Simulation summary

At the DFT-r2SCAN level, ordered Sn<sub>0.25</sub>Si<sub>0.25</sub>Ge<sub>0.5</sub> [I-42d] shows a lowest ω<sub>opt</sub>(Γ) (< 0 if imaginary) of 71.91 cm^-1.
According to PET-OMAD-S (machine-learned potential), Ga<sub>6</sub>PSb<sub>5</sub> [Cm] has a lowest ω<sub>opt</sub>(Γ) (< 0 if imaginary) of 38.89 cm^-1.
At the GFN1-xTB (tight binding) level, rhombohedral molybdenum disulfide (at 2 GPa) (remark: doubtful: it relaxed to a cell whose proportions differ from the given one's by over 8%) shows a lowest ω<sub>opt</sub>(Γ) (< 0 if imaginary) of 244.9 cm^-1.
At the rev-vdW-DF2 level, cubic tungsten trioxide (+1% uniaxial strain along [001]) shows a lowest ω<sub>opt</sub>(Γ) (< 0 if imaginary) of -315.4 cm^-1.